First-principles data

Compound & Theory & Remark & Formation energy ΔE$_{f}$ with respect to solid hafnium and gaseous CH$_{4}$, H$_{2}$O and H$_{2}$ [eV] \\
\hline
adsorbed Hf(CH$_{3}$O)(CH$_{3}$) on the silicon-terminated (210) surface of HfSi (indexed with b < c < a) & optB88-vdW//rev-vdW-DF2 & the same calculation in rev-vdW-DF2 missed its lab check & -0.59 \\